Simulation summary

| compound | symmetry | case | functional | remark | E_surf [J/m²] |
|---|---|---|---|---|---|
| AlPtCoIr | P4mm | (110) slab, d_slab = 5.9 Å | SCAN+rVV10 | doubtful: it includes the strain energy of another functional's geometry | 2.4 |